When Y2S2Te (P-3m1) is calculated with LDA, the energy of formation is -1.98 eV per atom. We ran r²SCAN on Y2GeS (I-42d) (in the In2GeS lattice) and found that its mean distance to the nearest neighbour is 2.612 Å and its mean distance from the Y site to its 4 nearest neighbours is 2.624 Å.